| crystal | case | method | remark | result |
|---|---|---|---|---|
| amorphous InGaZnO$_4$ cooled from the melt at 270 K/ps | Ga atom (bonded to 4 O; 3.08 Å from the defect) at interstitial H (charge -1; as a hydroxyl; nearest metals Zn at 2.5 Å, Ga at 2.8 Å, In at 2.9 Å, Zn at 3.0 Å and Ga at 3.1 Å) | DFT (r2SCAN) | such values missed their lab check; a learned potential made the glass; metals trap two of the electrons, and in HSE06 such forms are almost never as stable as charge +1; includes a lasting rearrangement of the glass | ⁷¹Ga quadrupole coupling C_Q (eQV_zz/h) 16.5 MHz; quadrupolar asymmetry 0.65 |
| amorphous Ga2O3 | Ga atom (bonded to 5 O; 3.87 Å from the defect) at an O vacancy holding one H (charge -1; as H on metal; the missing O was bonded to 3 Ga; nearest metals Ga at 1.8 Å, Ga at 1.9 Å, Ga at 2.4 Å, Ga at 3.3 Å and Ga at 3.6 Å) | DFT (r2SCAN) | such values missed their lab check; a learned potential made the glass; metals trap two of the electrons, and in HSE06 such forms are almost never as stable as charge +1; the sign means little, as η is near 1 | ⁷¹Ga quadrupole coupling C_Q (eQV_zz/h) -16.3 MHz; quadrupolar asymmetry 0.95 |
| amorphous oxide of Ga and Zn in the atomic ratio 1:2 | Ga atom (bonded to 4 O; 3.49 Å from the defect) at interstitial H (charge +1; as a hydroxyl; nearest metals Zn at 2.5 Å, Zn at 2.7 Å, Zn at 2.8 Å, Ga at 2.8 Å and Ga at 3.1 Å) | HSE06 on r2SCAN geometries | such values missed their lab check; a learned potential made the glass; includes a lasting rearrangement of the glass; the sign means little, as η is near 1 | ⁷¹Ga quadrupole coupling C_Q (eQV_zz/h) -28.3 MHz |
| amorphous indium gallium zinc oxide with an atomic ratio of In:Ga:Zn = 1:3:2 | Ga atom (bonded to 4 O at 1.83 to 1.84 Å), defect-free, melt-quenched sample 2 | HSE06 on r2SCAN geometries | such values missed their lab check; a learned potential made the glass | ⁷¹Ga quadrupole coupling C_Q (eQV_zz/h) 12.9 MHz |
| amorphous In-Ga-Zn oxide (In:Ga:Zn = 2:2:1) | Ga atom (with a share of the trapped electrons; neighbours O at 1.83, 1.93 and 2.08 Å; nearest metal In at 2.61 Å; 4.43 Å from the defect) at interstitial H (charge -1; as a hydroxyl; nearest metals Ga at 2.3 Å, In at 2.6 Å, In at 2.7 Å, Ga at 2.7 Å and In at 2.9 Å) | DFT (r2SCAN) | such values missed their lab check; a learned potential made the glass; the structure isn't a minimum in HSE06; metals trap two of the electrons, and in HSE06 such forms are almost never as stable as charge +1; the sign means little, as η is near 1 | ⁷¹Ga quadrupole coupling C_Q (eQV_zz/h) 31.6 MHz; quadrupolar asymmetry 0.92 |
| amorphous indium gallium zinc oxide with an atomic ratio of In:Ga:Zn = 1:2:1 | Ga atom (bonded to 4 O at 1.83 to 1.89 Å), defect-free, melt-quenched sample 3 | DFT (r2SCAN) | such values missed their lab check; a learned potential made the glass | ⁷¹Ga quadrupole coupling C_Q (eQV_zz/h) 18.7 MHz; quadrupolar asymmetry 0.50 |